DFT results

When a surface Co atom (bonded to 9 Co, and to S of the adsorbate; 0.1 Å above the adsorbate-free surface's top heavy atom; one of 3 alike) beside reacted SOCl2 (split into S (on Co), O (on Co) and 2 × Cl (on Co)) on clean (0001) surface of cobalt (adsorbate coverage of 1.19 per nm²) is calculated with RPBE ΔSCF on r2SCAN+rVV10 geometries (remark: other products may be lower; about the mean of a spin-split line), the Co 2p3/2 binding energy shift relative to the substrate peak is -0.12 eV.

When a Co atom (in C12H10Co2O6; bonded to 5 C and Co, and to O of the surface) of reacted dicobalt hexacarbonyl tert-butylacetylene (rearranged) on bare (-111) surface of monoclinic HfO2 (adsorbate coverage of 0.76 per nm²) is calculated with r2SCAN ΔSCF on r2SCAN+rVV10 geometries (remark: not checked against measurements; other products may be lower; less sure, as electrons probably drifted into a level that the hole pulls down; less sure for a transition metal in a compound), the core-level Co 2p3/2 binding-energy shift (relative to Co bonded to 5 C and Co in gaseous CCTBA) is -0.15 eV and the final-state (screening) part of the Co 2p3/2 shift (relative to Co bonded to 5 C and Co in gaseous CCTBA) is -0.88 eV.

We ran r2SCAN ΔSCF on r2SCAN+rVV10 geometries on a Co atom (in CoHO2; bonded to O, and to 2 O of the surface) of the adsorbed product of the step O-Co(C5H5)* + H2O2 → O-Co(OOH)* + CpH (earlier: CoCp2 binds at O-H and loses Cp as CpH) on α-cristobalite SiO2(101) with 4.9 single silanols per nm² (coverage 0.61 per nm²) (remark: not checked against measurements; the product may have lower forms; less sure, as electrons probably drifted into a level that the hole pulls down; about the mean of a spin-split line; functionals disagree widely; less sure for a transition metal in a compound) and found that its ΔBE Co 2p3/2 (ref. Co bonded to 7 C in gaseous CpCo(CO)2) is 0.55 eV and its final-state (screening) part of the Co 2p3/2 shift (relative to Co bonded to 7 C in gaseous CoCp(CO)2) is 0.28 eV.

We ran r2SCAN ΔSCF on r2SCAN+rVV10 geometries on a surface Co atom (bonded to 7 Si, and to I of the adsorbate; 0.5 Å below the adsorbate-free surface's top heavy atom; one of 2 alike) beside intact adsorbed TiI4 on clean CoSi2(111) surface with Si–Co–Si trilayer termination (adsorbate coverage of 0.91 per nm²) (remark: its lab check passed, but had no case like this; partly dissociated, with a bond stretched by over 18%; at best metastable, as a reacted form is lower) and found that its Co 2p3/2 binding energy shift relative to the substrate peak is -0.21 eV, its initial-state Co 2p3/2 chemical shift referenced to the substrate signal is -0.07 eV and its Co 2p3/2 final-state shift vs. the substrate line is -0.14 eV.